First-principles data

Formula  Symmetry  Case  Method  Remark  Voronoi atomic spin population ρ [electrons]
diamond cubic elemental silicon  Fd3̄m  substitutional Sc dopant (Sc_Si), charge 0, spin 1/2, about Cs symmetry, nucleus: Si with 4 Si at 2.32 to 2.36 Å, 2.32 Å from the atom with the most spin, mean of 2 alike  r2SCAN on HSE06 geometries  sensitive to the k-mesh  0.013
3C-SiC  F-43m  interstitial C, 3C polytype, charge 0, spin 1, about D2d symmetry, nucleus: C with 1 C at 1.37 Å and 2 Si at 1.78 Å, part of the defect and with the most spin, mean of 2 alike  r2SCAN on HSE06 geometries  -  0.689